DFT results

Calculations on an H atom (of a hydroxyl; nearest O at 0.967 and 2.49 Å; its O has Ga at 1.85 Å (which has 4 O), In at 2.21 Å (5 O)) at interstitial H (charge +1; as a hydroxyl; nearest metals Ga at 2.5 Å, In at 2.7 Å, Zn at 3.0 Å, In at 3.2 Å and Ga at 3.6 Å) in amorphous InGaZnO4 (cooled at 270 K/ps) with r²SCAN (remark: such values missed their lab check, which had only other elements; a learned potential made the glass) yield a ²H quadrupolar coupling constant (C_Q) of 0.295 MHz and a quadrupolar asymmetry of 0.07.